We ran r2SCAN+rVV10 on an individual Pd adatom on top of the second pseudomorphic Pd layer on Ru(0001) (remark: not checked against measurements; the added element's arrangement is assumed) and found that its hopping diffusion barrier in the easiest direction is 0.111 eV.
We ran GGA-PBEsol on an isolated Cu adatom on a pseudomorphic Pt monolayer on W(110) (remark: not checked against measurements; the added element's arrangement is assumed) and found that its hopping diffusion barrier in the easiest direction is 0.321 eV.
We ran r2SCAN+rVV10 on a lone Au ad-atom on Pt(111) (remark: this method missed its lab check on barriers; the program warned about an electronic state) and found that its hopping diffusion barrier in the easiest direction is 0.215 eV.
When an isolated Ru adatom on a pseudomorphic Mo monolayer on Ta(110) is calculated with RPBE (remark: not checked against measurements; the added element's arrangement is assumed), the hopping diffusion barrier in the easiest direction is 0.678 eV and the barrier for exchange with a surface atom is 1.100 eV.
We ran RPBE on a single Ni adatom on a (1×1) Ni monolayer on Cu(111) (remark: not checked against measurements; the added element's arrangement is assumed) and found that its hopping diffusion barrier in the easiest direction is 0.097 eV.
When a single Ge adatom on bare TiN(100) is calculated with rev-vdW-DF2 (remark: the same calculation in r2SCAN+rVV10 missed its lab check on barriers), the hopping diffusion barrier in the easiest direction is 0.721 eV.
We ran GGA-PBEsol on a lone Ge ad-atom on Ir(111) (remark: the same calculation in r2SCAN+rVV10 missed its lab check on barriers) and found that its hopping diffusion barrier in the easiest direction is 0.196 eV.
When a single Al adatom supported on a MoS2 monolayer sheet is calculated with r2SCAN+rVV10 (remark: this method missed its lab check on barriers; may depend on the cell and k-mesh), the hopping diffusion barrier in the easiest direction is 0.202 eV.
We ran RPBE on a lone Au adatom on the bare (001) facet of tetragonal W2N (isotypic with β-Mo2N) (remark: the same calculation in r2SCAN+rVV10 missed its lab check on barriers; the surface is metastable, as it has a lower form) and found that its hopping diffusion barrier in the easiest direction is 0.578 eV and its hopping diffusion barrier in the second easiest direction is 0.634 eV.
When one Ir atom adsorbed on the Co(0001) slab with an applied equibiaxial tensile strain of 3% is calculated with RPBE (remark: not checked against measurements), the hopping diffusion barrier in the easiest direction is 0.153 eV.
We ran RPBE on a single Cu adatom on Rh(111) with a quarter monolayer of Cl (remark: not checked against measurements; the adatom is metastable, as it's lower once it enters or rearranges the surface; it may sink or react before it hops; the added element's arrangement is assumed) and found that its hopping diffusion barrier in the easiest direction is 0.492 eV.
We ran GGA-PBEsol on a single copper adatom on Mo(110) whose surface layer is a quarter Ir (remark: not checked against measurements; the added element's arrangement is assumed) and found that its hopping diffusion barrier in the easiest direction is 0.445 eV.
We ran rev-vdW-DF2 on a single Mo adatom on monolayer 1T-SnS2 (remark: the same calculation in r2SCAN+rVV10 missed its lab check on barriers; functionals disagree on its spin) and found that its hopping diffusion barrier in the easiest direction is 1.724 eV.
We ran rev-vdW-DF2 on a lone rhodium adatom on the graphene surface (remark: the same calculation in r2SCAN+rVV10 missed its lab check on barriers) and found that its hopping diffusion barrier in the easiest direction is 0.226 eV.
We ran RPBE on a single Rh adatom on bare RuAl(110) (remark: the same calculation in r2SCAN+rVV10 missed its lab check on barriers) and found that its hopping diffusion barrier in the easiest direction is 0.455 eV.
When one adsorbed Ni atom on the bare (110) surface of NiAl is calculated with r2SCAN+rVV10 (remark: this method missed its lab check on barriers), the hopping diffusion barrier in the easiest direction is 0.422 eV.
When a lone Ir ad-atom on Al(111) is calculated with GGA-PBEsol (remark: the same calculation in r2SCAN+rVV10 missed its lab check on barriers; the adatom is metastable, as it's lower once it enters or rearranges the surface), the hopping diffusion barrier in the easiest direction is 0.244 eV and the barrier for exchange with a surface atom is 0.190 eV.
We ran rev-vdW-DF2 on one adsorbed Ir atom on the bare (100) surface of TiC (remark: the same calculation in r2SCAN+rVV10 missed its lab check on barriers) and found that its hopping diffusion barrier in the easiest direction is 0.276 eV.
We ran RPBE on an isolated Al adatom on clean Ta-terminated θ-TaN(0001) (remark: the same calculation in r2SCAN+rVV10 missed its lab check on barriers) and found that its hopping diffusion barrier in the easiest direction is 0.173 eV.
We ran HSE06//r2SCAN+rVV10 on one adsorbed Rh atom on the bare (10-10) surface of AlN (remark: the same calculation in r2SCAN+rVV10 missed its lab check on barriers) and found that its hopping diffusion barrier in the easiest direction is 0.269 eV and its hopping diffusion barrier in the second easiest direction is 1.067 eV.
When a lone Mo ad-atom on Nb(110) is calculated with RPBE (remark: the same calculation in r2SCAN+rVV10 missed its lab check on barriers), the hopping diffusion barrier in the easiest direction is 0.400 eV.
When Ag adatom on Ag(111), ε_biax = +3% is calculated with GGA-PBEsol (remark: not checked against measurements), the hopping diffusion barrier in the easiest direction is 0.074 eV.
When a single Ni adatom on Ni(111) is calculated with RPBE (remark: the same calculation in r2SCAN+rVV10 missed its lab check on barriers), the hopping diffusion barrier in the easiest direction is 0.096 eV.
When a single Rh adatom on bare W-terminated WC(0001) is calculated with RPBE (remark: the same calculation in r2SCAN+rVV10 missed its lab check on barriers), the hopping diffusion barrier in the easiest direction is 0.639 eV.